Computed values

Within DFT (r2SCAN), SnGe2S4O2 (P1) is found to have a hole mass (harmonic mean over directions) of 0.909 m_e and an energy of mixing from SnGe2O6 and SnGe2S6 in the C2 structure of 36.09 meV/atom.

The (110) facet of L10 FeNi (8.9 Å film) was studied in DFT-PBE, where its mean distance to the nearest neighbour equals 2.482 Å, its distance between the film's outermost nuclei equals 7.087 Å and its shortest distance between two atoms equals 2.466 Å.

The P(S) defect in Zn2Mg2SSe3 (P3m1) (1 in 4) was studied in PBEsol+D3(BJ) (remark: doubtful: it includes the strain energy of another functional's geometry), where its substitution energy equals 3.46 eV.

The (11-20) facet of ZnK4As2 (R-3m) (5.7 Å film) was studied in DFT-PBEsol, where its surface energy equals 0.25 J/m2.

The (001) facet of stannic sulfide (Fd-3m) (10.4 Å film) was studied in PBE+D3 (remark: doubtful: it includes the strain energy of another functional's geometry), where its surface energy equals 0.46 J/m2.

The (100) facet of Lu2Si3N4O3 (P-421m) (11.4 Å film) was studied in MACE-MPA-0 (machine-learned potential), where its surface energy equals 2.13 J/m2.

O substituting for N in Mn2Co2N (Cmmm) (1 in 5) was studied in DFT (LDA), where its density of states within about 0.4 eV of the Fermi level equals 1.002 states/eV per atom, its spin polarisation near the Fermi level equals 14.82 %, its net spin moment of the cell equals 32.92 μB and its largest spin moment on one atom equals 2.426 μB.

Zr2CSi (Pmc21) was studied in DFT (r2SCAN), where its density of states within about 0.4 eV of the Fermi level equals 0.271 states/eV per atom.